Calculated properties

Formula; Space group; System; Theory; Remark; Result
CuHfZr; C2/m; -; r²SCAN; -; average DOS within approximately ±0.4 eV of the Fermi level 0.911 states/eV per atom
BaCaSb4; Pm; neutral Sb vacancy (site 3 of 4), 24-atom cell; GGA-PBEsol; -; average DOS within approximately ±0.4 eV of the Fermi level 0.309 states/eV per atom
Nb₂CSn MAX phase; P6₃/mmc; Cl_C defect, 1/8 substitution; GGA-PBEsol; -; average DOS within approximately ±0.4 eV of the Fermi level 0.531 states/eV per atom
AuGaAl; R3̄m; Alᵢ× defect, 24 atoms/cell; GGA-PBE; -; average DOS within approximately ±0.4 eV of the Fermi level 0.284 states/eV per atom
CaBe2Ge2-type LaNi₂As₂; -; -; GGA-PBE; -; average DOS within approximately ±0.4 eV of the Fermi level 0.507 states/eV per atom
Si₅C₃Ge₂; I4̄m2; -; LDA; -; average DOS within approximately ±0.4 eV of the Fermi level 0.163 states/eV per atom
NiFe; R3̄m; Pd_Ni defect, 1/16 substitution; GGA-PBEsol; -; "average DOS within approximately ±0.4 eV of the Fermi level 1.067 states/eV per atom; spin polarisation of the electronic states near the Fermi level -38.99 %; cell spin magnetic moment 50.4 Bohr magnetons; maximum local spin moment 2.507 Bohr magnetons"
TaC (tantalum carbide); P6₃mc; V_C× defect (site 2 of 2), 32 atoms/cell; GGA-PBEsol; -; average DOS within approximately ±0.4 eV of the Fermi level 0.427 states/eV per atom
CoNiSi₄; C2/m; -; GGA-PBEsol; -; average DOS within approximately ±0.4 eV of the Fermi level 0.181 states/eV per atom
In₂GaN₂As; C2; -; GGA-PBE; -; average DOS within approximately ±0.4 eV of the Fermi level 0.159 states/eV per atom
TaWS₂Se₂; P3m1; As_Se defect (next to 3 W), 1/8 substitution; PBE+D3(BJ); doubtful; average DOS within approximately ±0.4 eV of the Fermi level 0.492 states/eV per atom
Pt₂S₃Te; P3m1; -; MS2; -; average DOS within approximately ±0.4 eV of the Fermi level 0.198 states/eV per atom
CSi3; P-4m2; P substituting for Si (next to 2 C), 1 in 24; GGA-PBEsol; -; average DOS within approximately ±0.4 eV of the Fermi level 0.141 states/eV per atom
Ga₃NPAs; Cm; -; TPSS; -; average DOS within approximately ±0.4 eV of the Fermi level 0.028 states/eV per atom
Cu₂SeS₃; Pm; -; GGA-PBE; -; "average DOS within approximately ±0.4 eV of the Fermi level 0.453 states/eV per atom; ΔH_mix relative to CuS₂ (Pnnm) and CuSe₂ (Pnnm) 13.91 meV/atom"
ZrTiVN₃; P3m1; Zr_V× defect, 24 atoms/cell; optB88-vdW; -; "average DOS within approximately ±0.4 eV of the Fermi level 0.483 states/eV per atom; cell spin magnetic moment 0.021 Bohr magnetons; maximum local spin moment 0.007 Bohr magnetons"
theta-CuGa₂; P4/mmm; -; vdW-DF-C09; -; average DOS within approximately ±0.4 eV of the Fermi level 0.236 states/eV per atom
NbMoSe₂Te₂; P6̄m2; -; LDA; doubtful; average DOS within approximately ±0.4 eV of the Fermi level 0.513 states/eV per atom
WN (tungsten mononitride); P6₃mc; (101̄0) surface, d_slab = 5.1 Å; GGA-PBEsol; doubtful; average DOS within approximately ±0.4 eV of the Fermi level 0.808 states/eV per atom
SiGe; C2/c; -; AM05; -; average DOS within approximately ±0.4 eV of the Fermi level 0.181 states/eV per atom
TaW₂MoN₄; P3m1; V_N× defect (next to 3 Mo and 1 W), 32 atoms/cell; GGA-PBEsol; -; average DOS within approximately ±0.4 eV of the Fermi level 0.636 states/eV per atom
Ti2CN; I41/amd; B substituting for C, 12.5% B; LDA; -; average DOS within approximately ±0.4 eV of the Fermi level 0.304 states/eV per atom
Ba₂SrCaNb₄O₁₂; I4/mmm; -; GGA-PBEsol; -; "average DOS within approximately ±0.4 eV of the Fermi level 0.241 states/eV per atom; ΔH_mix relative to BaSrNb₂O₆ (P4/mmm) and BaCaNb₂O₆ (P4/mmm) 0.443 meV/atom"
Sn3Ge8C; Pm; neutral C interstitial, 24-atom cell; vdW-DF-C09; -; average DOS within approximately ±0.4 eV of the Fermi level 0.180 states/eV per atom